First-principles data

Q: What does scalar-relativistic PBE0 give for an isolated neutral S–Zr atom pair (lowest electronic state found, head-on collision, vs. center-of-mass energy) (remark: not checked against measurements)?
A: The minimum interatomic separation R_min in a collision at 1 eV is 1.662 Å, the minimum interatomic separation R_min in a collision at 3 eV is 1.612 Å, the minimum interatomic separation R_min in a collision at 10 eV is 1.491 Å, the minimum interatomic separation R_min in a collision at 30 eV is 1.300 Å, the minimum interatomic separation R_min in a collision at 100 eV is 1.033 Å and the minimum interatomic separation R_min in a collision at 300 eV is 0.782 Å.

Task: estimate the r2SCAN+rVV10 result for HfCl4 adsorbed on a full inhibitor layer of bis(dimethylamino)dimethylsilane (bound by SiMe2(NMe2)2 → SiC6H17N2* + ½ H2; 1.2 per nm²), less one molecule per cell, on clean Pt(111) (cell footprint 1.67 nm²) (remark: a better pose may have been missed).
Answer: closest approach of the molecule's Cl to any surface Pt atom 2.41 Å, closest approach of the molecule's Hf to any surface Pt atom 2.70 Å, h(Hf) of the precursor above the uppermost heavy atom of the unperturbed layer -2.4 Å and Bader charge of the adsorbate -0.01 e

Q: What does PBEsol with a finer k-mesh on r2SCAN+rVV10 geometries give for a shorted capacitor of wurtzite ZnO (0001) between Ru(0001) electrodes (8 cation planes thick, hcp Ru strained to fit the film, abrupt single-domain model) (remark: the same calculation in HSE06 missed its lab check; carriers spilled into the film in r2SCAN+rVV10, so barriers and fields reflect a pinned band edge, not the interface)?
A: The electron barrier height for polarization directed away from the interface is -0.79 eV, the electron barrier height for polarization directed toward the interface is 0.04 eV, the hole Schottky barrier height with polarization pointing away from the interface is 1.49 eV and the depth of the valence-band maximum below the electrode Fermi level (P toward the interface) is 0.67 eV.

Q: What does HSE06 ΔSCF on r2SCAN+rVV10 geometries give for a C atom (in a molecule with no bond to the surface; bonded to 3 H and C; one of 2 alike) of intact adsorbed Ru(EtCp)2 on amorphous InGaZnO₄ surface with OH at an areal density of 6.9 nm⁻² (coverage 0.86 × 10¹⁴ cm⁻²) (remark: its lab check passed, but had no case like this; one small patch, and a learned potential made the glass; the surface is metastable, as it has a lower form)?
A: The C 1s XPS binding energy referred to the vacuum level of the surface before adsorption and calibrated to a single measured peak is 289.62 eV.

Task: estimate the rev-vdW-DF2//r2SCAN+rVV10 result for the removal of one surface atom as HfBr4(g) on initially clean m-HfO₂(-111) after O → 2 Br exchange at 1.5 O sites per nm² (simulation cell with a 1.31 nm² cross-section parallel to the surface) (remark: not checked against measurements; an upper bound).
Answer: lowest-energy removal cost among the sites examined, any ligands taken off the surface 8.01 eV

Q: What does r2SCAN+rVV10//rev-vdW-DF2 give for H adatom on the Ru(0001) surface with an initial CO areal density of 7.9 nm⁻² (1.02 nm² of surface per periodic cell) (remark: the same calculation in rev-vdW-DF2 missed its lab check on clean surfaces)?
A: The formation energy referenced to gas-phase H₂ is -0.58 eV and the adsorption energy difference from the bare surface (positive if weaker) is 0.15 eV.

Q: What does HSE06-D3(BJ) on r2SCAN+rVV10 geometries give for an antiparallel HfS₂ homobilayer with the stacking sequence AbC AcB (4 GPa out-of-plane compression, bottom-to-top site notation, anions capitalized) (remark: not checked against measurements)?
A: The electrostatic potential of the top vacuum region relative to the bottom one is 18.6 mV.

Task: estimate the rev-vdW-DF2 result for the band of the C-C stretch of CH2 bonded to C and Si (mixed with the rock of CH3 bonded to C; C-C stretch of CH3 bonded to C; the lower in wavenumber of 2 such; one mode per cell) at the reacting site after the step O-H* + Si(nPr)(OMe)3 → O-Si(nPr)(OMe)2* + MeOH on hydroxylated α-cristobalite SiO₂(101) (single silanols, 4.9 OH/nm²) (cell covering 1.6 square nanometres) (remark: such values missed their lab check in r2SCAN+rVV10; the product may have lower forms).
Answer: harmonic vibrational wavenumber ν̃ 870 cm-1

Task: estimate the rev-vdW-DF2//r2SCAN+rVV10 result for tetrakis(dimethylamido)hafnium adsorbed on a full inhibitor layer of dichlorodimethylsilane (bound by SiMe2Cl2 + H* → SiC2H6Cl* + HCl; 2.6 per nm²) on a-Si₃N₄ surface bearing 4.3 NH₂ groups and 4.3 NH groups per nm² (cell footprint 1.16 nm²) (remark: not checked against measurements; one patch of a glass that a learned potential made; the slab has a lower form).
Answer: energy change on adsorption of the intact molecule (negative if bound) -0.68 eV

Task: estimate the PBEsol result for the Cu solute–vacancy exchange jump into a neighboring Au site of cubic gold (Fm-3m, cubic) (jump distance 2.92 Å, fractional displacement (0, 0.5, 0.5)) (remark: not checked against measurements).
Answer: forward hop barrier 0.53 eV

Q: What does HSE06 on r2SCAN geometries give for an O atom (bonded to 2 Ga and 1 Zn; 3.94 Å from the defect) at an O vacancy holding two H (charge 0; as two H on metals; the missing O was bonded to 1 In, 1 Ga and 1 Zn; nearest metals Ga at 2.2 Å, Zn at 2.2 Å, In at 2.3 Å, Zn at 3.3 Å and Zn at 3.5 Å) in amorphous oxide with a metal composition of In:Ga:Zn = 1:3:6 (remark: such values missed their lab check; a learned potential made the glass)?
A: The ¹⁷O quadrupolar coupling constant C_Q is 5.97 MHz.

Task: estimate the HSE06 ΔSCF result for an O atom (bonded to 2 Si at 1.62 to 1.64 Å with an angle of 123°; 0.4 Å from the defect's centre; 1.4 Å into the amorphous Si4O5N2 from the interface) at an N vacancy (charge 0; spin moment 1 μB; 1.0 Å into the amorphous Si4O5N2 from the interface) in a stack of (001)Si/Si₄O₅N₂ structure (remark: atoms' shifts narrowly missed their lab check; one small model of the interface; the mean of any spin-split line; atoms move off their sites).
Answer: oxygen 1s binding energy minus its average over the interior of the amorphous Si₄O₅N₂ lacking the defect -0.32 eV

Q: What does PBE0-D3(BJ) give for gaseous ZrCp2(NH2)2?
A: The electric dipole moment is 0.36 D, the energy of the highest occupied molecular orbital is -5.72 eV, the computed HOMO-LUMO energy gap is 5.49 eV, the zero-point vibrational energy is 575.9 kJ/mol, the entropy at 298 K and standard pressure is 476 J/(mol K) and the harmonic ν̃ of the most intense IR band is 813 cm-1.

Task: estimate the RPBE result for V_O near the interfaces of a HfO₂/SiO₂ bilayer on Si(110) (0.5 Å into the amorphous SiO2 from interface 1, the upper (110) face of Si against SiO2, total charge 0, reaction: Si-Si + H2 → Si-H + H-Si) (remark: one path at one site in one model; not checked against measurements).
Answer: EIS relative to neutral site + H₂(g) 1.14 eV, ΔETS vs. neutral site + H₂(g) 2.22 eV and final-state energy relative to the isolated neutral site and gas-phase H₂ 0.44 eV

Q: What does r2SCAN-D4//PBE0-D3(BJ) give for the gas-phase reaction Si(iPr)(NMe2)3 → Si(NMe2)3 + iPr?
A: The bond dissociation enthalpy (BDE) at 298 K is 311.3 kJ/mol.

Q: What does r2SCAN+rVV10 give for the reaction As (adatom) + Si (top layer) → As (top layer) + Si (adatom) (incorporation of an adatom) on clean Si(001)-2×1, strained by +3.0% in its plane (2.51 nm² cell) (remark: a bare dimer is flat rather than buckled in some state; on this stretched face a flat dimer may be lower)?
A: The average As adatom–substrate bond length is 2.40 Å and the average As–host bond length for As in the top layer is 2.43 Å.

Task: estimate the RPBE ΔSCF on r2SCAN+rVV10 geometries result for an O atom (in Cl3MoO; bonded to Mo) of reacted MoOCl4 (split into Cl3MoO (on Mo and O) and Cl (on Mo)) on Mo(110) slab with a p(2×1) array of O adatoms in threefold-coordinated hollows (½ monolayer) (coverage 0.89 × 10¹⁴ cm⁻²) (remark: its lab check passed, but had no case like this; other products may be lower).
Answer: binding energy of the O 1s photoemission line (zero at the Fermi level, calibrated using one measured line) 530.50 eV

Task: estimate the r2SCAN result for Hf_Ti in rhombohedral PZT 50/50 (R3m, rhombohedral).
Answer: unpaired electron count at charge +1 1 and unpaired electron count at charge 0 0.0

Task: estimate the ωB97M-V//PBE0-D3(BJ) result for the gas-phase reaction VMe4 + H2O → VMe3(OH) + CH4 (remark: not checked against measurements).
Answer: enthalpy change of the reaction at 298 K -155.8 kJ/mol, Gibbs free energy change of the reaction at 298 K and 1 bar -156 kJ/mol, Gibbs free energy change of the reaction at 500 K and 1 bar -156 kJ/mol and Gibbs free energy change of the reaction at 700 K and 1 bar -156 kJ/mol

Task: estimate the r2SCAN+rVV10//rev-vdW-DF2 result for the dissociation of adsorbed SiI into adsorbed I and Si on the Si-terminated PtSi(011) surface (lattice parameters b < a < c) (remark: not checked against measurements).
Answer: reaction energy with each species adsorbed separately -0.46 eV

Task: estimate the PBEsol on HSE06 geometries result for Mn_Ga in β-gallium oxide (C2/m, monoclinic) (charge 0, spin 2, on the Ga site with 6 O at a mean 2.00 Å, about C1 symmetry, nucleus: Ga with 4 O at 1.83 to 1.87 Å, 3.31 Å from the atom with the most spin).
Answer: e²qQ/h for ⁶⁹Ga 15.6 MHz and site spin magnetisation (Voronoi-cell integration) 0.006 electrons

Q: What does scalar-relativistic r2SCAN give for an isolated neutral Ti–Ir atom pair (pair potential normalized to the Coulomb repulsion of the bare nuclei, lowest electronic state obtained) (remark: not checked against measurements)?
A: The screening function at r = 0.7 Å is 0.0195, the screening function at r = 0.8 Å is 0.0127 and the screening function at r = 0.9 Å is 0.00827.

Task: estimate the r2SCAN+rVV10 result for anatase TiO2 with 1 Ba for Ti and 1 O vacancy in 8 formula units (lowest arrangement found, stress-free, space group Cm, the ideal anatase cell's axes a ≤ b) (remark: not checked against measurements; the anatase cell is probably only metastable; the anatase cell is partly reconstructed; functionals give different space groups).
Answer: lattice parameter a 3.653 Å, b lattice parameter 3.883 Å, c lattice parameter 10.610 Å, volume per formula unit 37.28 Å3 and greatest deviation of any interaxial angle from 90° 7.7 °

Q: What does r2SCAN-D4//ωB97X-D3(BJ) give for the gas-phase ion-pair formation e⁻ + Ir(MeCp)(cod) → Ir(cod)⁺ + MeCp⁻ + e⁻ (cod: 1,5-cyclooctadiene) (remark: not checked against measurements)?
A: The 0 K thermochemical threshold energy is 9.05 eV.